Measurements on GaAs0.5Sb0.5 (alloy, F-43m) find a band gap of 0.81 eV.
Task: estimate the HSE06 result for CuAu-ordered Ga2AsSb (space group P-4m2).
Answer: theoretical band gap 0.5 eV